Computed values

We ran LDA on Sr4ZnHg3O8 (space group R-3m, rhombohedral) (remark: doubtful: it includes the strain energy of another functional's geometry) and found that its enthalpy of mixing ΔH_mix from the R-3m end members SrZnO2 and SrHgO2 is 5.447 meV atom⁻¹.